| Crystal | System | Theory | Remark | Result |
|---|---|---|---|---|
| α-cristobalite SiO2(101) with 4.9 single silanols per nm² | C atom (in C4H11O2Si; bonded to 3 H and C) of the adsorbed product of the step O-Si(nPr)(OMe)2* + H2O → O-Si(nPr)(OH)(OMe)* + MeOH (earlier: Si(nPr)(OMe)3 binds at O-H and loses OMe as MeOH), coverage 0.61 per nm² | r2SCAN ΔSCF on r2SCAN+rVV10 geometries | its lab check passed, but had no case like this; the product may have lower forms | C 1s BE (vs. E_vac of the adsorbate-free surface, one-point calibration to experiment) 290.08 eV |
| bare amorphous InGaZnO₄ substrate | C atom (in C2H8NSi; bonded to 3 H and N; C-N 1.48 Å) of reacted SiH3(NMe2) (split into C2H8NSi (on O and Zn) and H (on Ga)), adsorbed at an areal density of 0.86/nm² | r2SCAN ΔSCF on r2SCAN+rVV10 geometries | its lab check passed, but had no case like this; one small patch, and a learned potential made the glass; other products may be lower | C 1s BE (vs. E_vac of the adsorbate-free surface, one-point calibration to experiment) 292.09 eV |
| Mo(110), with half a layer of O in threefold hollows (2×1) | C atom (bonded to H, 2 C and Mg; C-C 1.39 to 1.44 Å, C-Mg 2.40 Å) of intact adsorbed MgCp2, coverage 0.89 per nm² | RPBE ΔSCF on r2SCAN+rVV10 geometries | its lab check passed, but had no case like this; partly dissociated, with a bond stretched by over 18% | BE(C 1s) relative to the Fermi edge with single-line experimental calibration 283.90 eV |
| bare CoSi2(111), ending in a Si-Co-Si trilayer | C atom (bonded to 2 F and C, and to Si of the surface; one of 2 alike) of intact adsorbed hexafluorobutadiene, coverage 0.91 per nm² | PBEsol ΔSCF on r2SCAN+rVV10 geometries | its lab check passed, but had no case like this; at best metastable, as a reacted form is lower | BE(C 1s) relative to the Fermi edge with single-line experimental calibration 288.01 eV |
| bare Si(100), with buckled dimers (p(2×2)) | C atom (in C4H10AlO; bonded to 3 H and Al) of reacted AlMe2(OiPr) (split into C4H10AlO (on Si) and CH3 (on Si)), coverage 0.85 per nm² | r2SCAN ΔSCF on r2SCAN+rVV10 geometries | its lab check passed, but had no case like this; other products may be lower | C 1s BE (vs. E_vac of the adsorbate-free surface, one-point calibration to experiment) 289.02 eV |
| bare monoclinic HfO2(-111) | C atom (bonded to 2 H, C and Ga; C-C 1.53 Å, C-Ga 1.98 Å) of intact adsorbed GaEt3, coverage 0.76 per nm² | HSE06 ΔSCF on r2SCAN+rVV10 geometries | its lab check passed, but had no case like this | C 1s BE (vs. E_vac of the adsorbate-free surface, one-point calibration to experiment) 288.34 eV |
| hydroxylated monoclinic ZrO₂(1̄11) surface (4.5 bridging OH/nm²) | C atom (in C6H6N; bonded to H and 2 C, and to Zr of the surface) of the adsorbed product of the step OH* + aniline → NHPh* + H2O, adsorbed at an areal density of 0.75/nm² | PBEsol ΔSCF on r2SCAN+rVV10 geometries | its lab check passed, but had no case like this; the product may have lower forms | C 1s BE (vs. E_vac of the adsorbate-free surface, one-point calibration to experiment) 288.56 eV |
| bare RuAl(110) | C atom (bonded to 3 H and In) of intact adsorbed InMe3, coverage 1.00 per nm² | r2SCAN ΔSCF on r2SCAN+rVV10 geometries | its lab check passed, but had no case like this; at best metastable, as a reacted form is lower | BE(C 1s) relative to the Fermi edge with single-line experimental calibration 283.10 eV |
| 0.25 ML O(hcp)/Ru(0001)-(2×2) | C atom (bonded to 2 H and 2 C) of intact adsorbed Si(nPr)Cl3, adsorbed at an areal density of 0.99/nm² | RPBE ΔSCF on r2SCAN+rVV10 geometries | its lab check passed, but had no case like this; at best metastable, as a reacted form is lower | BE(C 1s) relative to the Fermi edge with single-line experimental calibration 284.96 eV |
| bare NiSi(010), in the setting Pnma, whose b is the shortest axis | C atom (in C4F6, which has no bond to the surface; bonded to 2 F and 2 C; one of 2 alike) of reacted octafluorocyclobutane (split into C4F6 (with no bond to the surface) and 2 × F (on Si)), coverage 0.89 per nm² | PBEsol ΔSCF on r2SCAN+rVV10 geometries | its lab check passed, but had no case like this; the thin slab distorts; the surface is metastable, as it has a lower form; other products may be lower; a charge-transfer final state, so the main line may lie higher | BE(C 1s) relative to the Fermi edge with single-line experimental calibration 290.27 eV |
| amorphous Al2O3 with 7.2 F per nm² | C atom (bonded to 3 H and N; one of 6 alike) of intact adsorbed SiH(NMe2)3, coverage 0.90 per nm² | r2SCAN ΔSCF on r2SCAN+rVV10 geometries | its lab check passed, but had no case like this; one small patch, and a learned potential made the glass; the surface is metastable, as it has a lower form | C 1s BE (vs. E_vac of the adsorbate-free surface, one-point calibration to experiment) 292.07 eV |
| bare (111)-oriented iridium surface | C atom (bonded to 3 H and C) of intact adsorbed (1,3-cyclohexadiene)(methylcyclopentadienyl)iridium, adsorbed at an areal density of 0.98/nm² | RPBE ΔSCF on r2SCAN+rVV10 geometries | its lab check passed, but had no case like this; partly dissociated, with a bond stretched by over 18% | BE(C 1s) relative to the Fermi edge with single-line experimental calibration 284.63 eV |
| bare (110)-oriented tantalum surface | C atom (in C8H10O2Ru; bonded to 3 H and C; one of 2 alike) of the adsorbed product of the step Ru(dmbd)(CO)3 → Ru(dmbd)(CO)2* + CO* (dmbd = 2,3-dimethylbutadiene), adsorbed at an areal density of 0.81/nm² | PBEsol ΔSCF on r2SCAN+rVV10 geometries | its lab check passed, but had no case like this; the product may have lower forms; a charge-transfer final state, so the main line may lie higher | BE(C 1s) relative to the Fermi edge with single-line experimental calibration 285.05 eV |
| TiN(111), with a full layer of O in the places of the next N, and H on one O in three | C atom (bonded to H, O and C, and to Ti of the surface) of intact adsorbed benzaldehyde, coverage 1.08 per nm² | PBEsol ΔSCF on r2SCAN+rVV10 geometries | its lab check passed, but had no case like this; an idealized termination; a bond of the surface opens | BE(C 1s) relative to the Fermi edge with single-line experimental calibration 284.93 eV |
| amorphous HfO₂ film with Ti₃AlC(001) top and bottom electrodes | mean line of the regular C atoms inside the electrode in a stack | PBEsol ΔSCF on r2SCAN geometries | one small model of the interface | C 1s XPS peak position in binding energy (E_F = 0, calibrated to one measured peak) 282.45 eV |
| gaseous pentamethylcyclopentadiene (C5Me5H) | C atom (bonded to 3 H and C; C-C 1.49 Å; the higher in binding energy of 2 such; one of 2 alike), molecule in vacuo | RPBE ΔSCF on r2SCAN+rVV10 geometries | - | C 1s core ionization energy (vacuum-level reference, calibrated using one measured peak) 290.30 eV; XPS chemical shift of C 1s vs. C bonded to 4 H in CH₄(g) -0.54 eV |
| bare (110) face of NiAl | C atom (bonded to 3 H and C) of intact adsorbed EtOH, adsorbed at an areal density of 1.08/nm² | PBEsol ΔSCF on r2SCAN+rVV10 geometries | its lab check passed, but had no case like this; the hole is probably overscreened in this small cell | BE(C 1s) relative to the Fermi edge with single-line experimental calibration 285.54 eV |
| bare Cu(111) | C atom (bonded to 4 C) of intact adsorbed tBuCOOH, coverage 1.14 per nm² | PBEsol ΔSCF on r2SCAN+rVV10 geometries | its lab check passed, but had no case like this; the hole is probably overscreened in this small cell; a charge-transfer final state, so the main line may lie higher | BE(C 1s) relative to the Fermi edge with single-line experimental calibration 285.97 eV |
| bare (111)-oriented aluminum surface | C atom (bonded to O, and to Al of the surface) of intact adsorbed CO, adsorbed at an areal density of 0.91/nm² | RPBE ΔSCF on r2SCAN+rVV10 geometries | its lab check passed, but had no case like this | BE(C 1s) relative to the Fermi edge with single-line experimental calibration 285.62 eV |